* Be₃CdSSe₃ (R3m, #160): LDA compression modulus 79 GPa